| Formula | Method | Remark | Eb (neutral defects, positive if bound) [eV] |
|---|---|---|---|
| S on Se's site beside a vacancy of Se in the same plane in free-standing monolayer 2H-WSe2 | HSE | not checked against measurements | -0.01 |